{"compound": "H2O2 + Ge(OH)3(OSiH3) reaction yielding Ge(OH)3(OOH) + SiH3(OH) in water", "system": "undissociated species, c = 1 mol/L, pure H2O as implicit solvent only", "method": "ωB97M-V/C-PCM//B3LYP-D4", "remark": "checked against only a few measurements", "Gibbs free energy of reaction at 25 °C [kJ mol⁻¹]": 22.3}
{"compound": "amorphous Al2O3 with 7.2 OH/nm²", "system": "tetrakis(dimethylamido)hafnium adsorbed on a full inhibitor layer of aniline (bound by aniline + OH* → C6H6N* + H2O; 4.5 per nm²), less one molecule per cell,, supercell area of 1.11 nm²", "method": "HSE06-D3(BJ)//r²SCAN+rVV10", "remark": "not checked against measurements; one patch of a glass that a learned potential made; the slab has a lower form", "energy change on adsorption of the intact molecule (negative if bound) [eV]": -0.84}